Pd5Cu2Zn2 in Cm
functional: r²SCAN
nearest-neighbour bond length d(Pd–Cu): 2.56 Å
nearest-neighbour bond length d(Cu–Zn): 2.57 Å
nearest-neighbour bond length d(Pd–Zn): 2.57 Å

ScPuO4 in R-3m
functional: r²SCAN
nearest-neighbour bond length d(Pu–O): 2.09 Å
nearest-neighbour bond length d(Sc–O): 2.14 Å

K4VCl6 in P4/mnc
functional: r2SCAN+U+rVV10
nearest-neighbour bond length d(V–Cl): 2.48 Å
nearest-neighbour bond length d(K–Cl): 3.10 Å

Fe2Pd5Pt2 in C2/m
functional: r²SCAN
nearest-neighbour bond length d(Fe–Pt): 2.66 Å
nearest-neighbour bond length d(Fe–Pd): 2.68 Å
smallest palladium–palladium separation d_min: 2.68 Å

Rh2S2BrCl in Cm
functional: r2SCAN+rVV10
nearest-neighbour bond length d(Rh–S): 2.28 Å
nearest-neighbour bond length d(Rh–Cl): 2.50 Å
nearest-neighbour bond length d(Rh–Br): 2.59 Å

LiYP4O12 in C2/c
functional: r²SCAN
nearest-neighbour bond length d(P–O): 1.49 Å
nearest-neighbour bond length d(Li–O): 1.96 Å
nearest-neighbour bond length d(Y–O): 2.28 Å

Sr3AuZn3 in C2/m
functional: r²SCAN
smallest zinc–zinc separation d_min: 2.55 Å
nearest-neighbour bond length d(Au–Zn): 2.64 Å
nearest-neighbour bond length d(Sr–Zn): 3.23 Å
nearest-neighbour bond length d(Sr–Au): 3.28 Å

RbYbHfF7 in Cmcm
functional: r²SCAN
nearest-neighbour bond length d(Hf–F): 2.02 Å
nearest-neighbour bond length d(Yb–F): 2.27 Å
nearest-neighbour bond length d(Rb–F): 2.95 Å